crystal, system, functional, remark, ¹⁷O QCC (C_Q) [MHz]
InGaZnO4 in a low-density amorphous state at 4.75 g/cm³, "O atom (bonded to 1 In and 2 Ga at 1.87 to 2.05 Å), pristine structure from quench run 6", LAK on r2SCAN geometries, such values missed their lab check; a learned potential made the glass, 6.29